Calculated properties

PBEsol+SOC gives La5Sb3Br [P63/mcm] a phonon energy at which the cumulative resistivity at 77 K reaches 50% of its total of 11 meV. r2SCAN gives KNa2GaO3 (potassium sodium gallium oxide) [Pnma, orthorhombic] an rms atomic displacement of potassium per Cartesian direction at 298 K of 0.137 Å, an rms atomic displacement of sodium per Cartesian direction at 298 K of 0.120 Å, an rms atomic displacement of gallium per Cartesian direction at 298 K of 0.075 Å and an rms atomic displacement of oxygen per Cartesian direction at 298 K of 0.109 Å. r²SCAN+U and HSE06 gives PbMn(SO4)2 [P43212] a highest polar longitudinal optical phonon frequency of 1221 cm⁻¹. r2SCAN predicts that SrGe2O5 [Cmce, orthorhombic] (300 K) has a median v_g of heat-carrying phonons along the κ_max direction of 2.5 km s⁻¹ and a median relaxation time of heat-carrying phonons along the highest-κ direction of 1.8 ps. r²SCAN+SOC predicts that holes in Zn4B6O12Te [I-43m, cubic] has a Seebeck coefficient at 600 K and a carrier concentration of 1e+18 cm⁻³ of 819 μV K⁻¹, a Seebeck coefficient at 600 K and a carrier concentration of 1e+19 cm⁻³ of 621 μV K⁻¹, a Seebeck coefficient at 600 K and a carrier concentration of 1e+20 cm⁻³ of 422 μV K⁻¹ and a Seebeck coefficient at 600 K and a carrier concentration of 1e+21 cm⁻³ of 222 μV K⁻¹. r2SCAN gives α-osmium tetraphosphide an average on-site force constant of Os of 329 N/m and an average on-site force constant of P of 274 N/m. r²SCAN+U predicts that NaFeO2 (sodium ferrite) [P41212, tetragonal] has a theoretical smallest direct gap of 3.56 eV. HSE06 gives C4H6CoO6 [P21/c, monoclinic] an electronic part of the relative permittivity (ε_el) of 2.59, a refractive index (RI) of 1.61, an optical birefringence of 0.077, a sub-gap reflectivity R of 0.055 and an electronic polarizability of 12.2 Å³ per formula unit.